DFT results

compound, symmetry, functional, ρ_calc [g/cc], decomposition energy (negative if stable) [meV/atom], atomization energy per atom [eV/atom]
PaNSe, P4/nmm, r2SCAN+rVV10, 10.24, -239, 6.85